Calculated properties

## CdZn3Se4 [P-4m2, no. 115], Nd(Cd), in the growth that favours it most
r²SCAN+rVV10 with HSE06 band edges results
formation energy with Fermi level at valence band top (charge +1): 0.19 eV
formation energy with Fermi level at valence band top (charge 0): 2.27 eV

## M-YTaO4 [C2/c], interstitial Ta, in the growth that favours it most
r²SCAN with HSE06 band edges results
formation energy with Fermi level at valence band top (charge -1): 9.72 eV